DFT results

At the r2SCAN level, monoclinic La(SeO3)F (P21/c) shows a mean electron effective mass of 2.60 m_e.

At the r²SCAN+rVV10 level, Cs4RbNaAs2 (P-6m2) shows a mean electron effective mass of 0.20 m_e.

At the r²SCAN+rVV10 level, Rb5PdO2I (P4/mmm) shows a mean electron effective mass of 1.20 m_e.

According to r²SCAN+rVV10, orthorhombic In2SnI2Cl2 (Immm) has a mean electron effective mass of 0.48 m_e.

At the r²SCAN+rVV10 level, AgPdCl4 (P-1) shows a mean electron effective mass of 4.40 m_e.

At the r²SCAN+U level, monoclinic MnAuO3 (P21/m) shows a mean electron effective mass of 1.60 m_e.

According to r²SCAN+rVV10, monoclinic Tl2HfI4Br2 (C2/m) has a mean electron effective mass of 1.10 m_e.

According to r2SCAN, monoclinic YAg2BiSe4 (P2/m) has a mean electron effective mass of 0.22 m_e.